Calculated properties

Within TM, ZrWS3Se (Pm) (+1.5% uniaxial strain along [001]) is found to have a near-Fermi-level density of states (DOS, window half-width ≈ 0.2 eV) of 0.579 states/eV per atom.